reaction Ru(C6H6)(chd)* → Ru(chd)* + C6H6* on Ru(10-15), chd: 1,3-cyclohexadiene
functional: RPBE//rev-vdW-DF2
remark: this method puts whole depositions too far uphill
ΔE_rxn (species adsorbed separately): -2.18 eV